Computed values

## SiC in P63mc, O on C's site at the threading edge (a-type) dislocation, 4H polytype, Burgers vector 1/3⟨11-20⟩, line along [0001], glide plane (1-100), lowest core structure found, one defect per 10.1 Å of line
r²SCAN results
nearest-neighbor distance of O in bulk, q = +2: 2.01 Å
q_Löwdin(O), bulk, defect charge +2: -0.68 e